2H-tungsten(IV) selenide (space group P63/mmc), Cl_{Se}–H_{i} pair by HSE06 (remark: shallow levels aren't counted) → maximum stable charge 2 e, lower limit of the stable charge-state range -1 e
V7O13 (space group P-1) by r2SCAN+U → formation enthalpy -2.48 eV atom⁻¹; vs observed: formation enthalpy = -4811.5 kJ/mol (298 K)
MnInCl6 (space group C2) by r2SCAN+U+rVV10 → area-normalized exfoliation energy 11.9 meV/Å^2, energy of exfoliation 51 meV/atom, monolayer ionization potential 7.56 eV, monolayer electron affinity χ 6.91 eV
ilmenite zinc tin trioxide, (0001)-oriented surface, outermost layer Zn, subsurface 3 O, from the bulk band edges by HSE06 → electron affinity χ 4.49 eV
SrBe2N2 (space group I4/mcm), S_{N} by HSE06 → (+/0) level relative to the valence band maximum 3.02 eV, (+/0) level's depth below the conduction band minimum 0.04 eV
TaFeCoGa (space group F-43m), (111)-oriented surface, outermost layer Ga, subsurface Co and, on the other side, outermost layer Fe, subsurface Ta by r2SCAN → average surface energy 2.71 J/m2, isotropic part of the mean tensile surface stress 2.1 N/m
Sr2TmTaO6 (space group P21/c), (10-1)-oriented surface, outermost layer O, subsurface O and O, from the bulk band edges by r2SCAN (remark: 4f levels left out) → ionization energy 6.33 eV
Mn3NiIr4 (space group Pmmm), (112)-oriented surface, outermost layer Mn3NiIr4, subsurface Mn3NiIr4 by r2SCAN → surface energy σ 2.31 J/m2
Ni2GeSi (space group P21/m), (100)-oriented surface, outermost layer a half-occupied layer of Ni, subsurface Si by r2SCAN → shift of the outer Ni atoms toward the vacuum, relative to the slab midplane -0.22 Å
SrY2O4 (strontium yttrate) (space group Cmcm), V_{Sr} by r2SCAN with HSE06 band edges (remark: further charges may be stable) → (−/2−) level relative to the valence band maximum 1.52 eV, (−/2−) level's depth below the conduction band minimum 3.18 eV
β-gallium sesquioxide, interstitial F (F_{i}) diffusion, 1- charge state by r2SCAN (remark: this method missed its lab check) → barrier height for migration in the [0 1 0] direction 0.54 eV
Cd5TeS4 (space group I-4m2), (001)-oriented surface, outermost layer a half-occupied layer of Cd, subsurface S, Cd, S, Cd, S, Cd and S, from the bulk band edges by HSE06 → electron affinity χ 4.19 eV
Cr2O5 (space group Pmmn) by HSE06 → calculated band gap energy E_g of the free-standing monolayer 3.17 eV
Ca2TiNbO6 (space group P21/m) by r2SCAN → magnetization M 0.00 Bohr magnetons per atom
zircon-type ScVO4 (space group I41/amd) by r2SCAN with HSE06 band edges (remark: only lower bounds) → n-type pinning energy below the conduction band minimum -0.28 eV
SrMg3Ga (space group P21/m), (100)-oriented surface, outermost layer Mg, subsurface Sr by r2SCAN → shift of the outer Mg atoms toward the vacuum, relative to the slab midplane -0.24 Å